Crystal  System  Method  Remark  Area share of the (110) faces [%]
Wulff shape of zinc blende (F-43m) ZnO  bare, built from the faces (110)  r2SCAN+rVV10  not checked against measurements  100